crystal; space group; system; method; volume [Å³ per atom]
CdI2-type cobalt(II) bromide; -; nonmagnetic calculation; rev-vdW-DF2; 21.2
Ni2PdCo2Fe5; P4/mmm; under 2 GPa; DFT (PBE); 12.0